Calculated properties

[GGA-PBEsol] CsRb2K2H5 (cesium rubidium potassium hydride) (space group C2/m, #12): mean bond length between the Rb site and its 5 nearest neighbours = 2.926 Å